Formula; Space group; Case; Theory; Result
orthorhombic NbMoSi; #62; (001) surface, 4.0 Å thin film; r2SCAN+rVV10; surface energy per unit area 2.84 J/m²
tetragonal Co2ZnGe; #123; Pd dopant on a Co site, 1-in-16 replacement; GGA-PBEsol; "spin polarization near EF 0.69 %; total magnetic moment per cell 0.268 μ_B; maximum site-projected spin moment 0.198 μ_B"
Au2Ga2Sb; P63/mmc; -; r²SCAN; "lattice parameter along the a axis 4.321 Å; unit-cell edge length c 12.96 Å; theoretical density 10.38 g/cm^3; mean distance to the closest neighbouring atom 2.662 Å; closest atom–atom distance 2.599 Å"
Zr4FeNi; I422; Li substituting for Ni, 1 in 4; SevenNet-0 (machine-learned potential); substitution energy 1.70 eV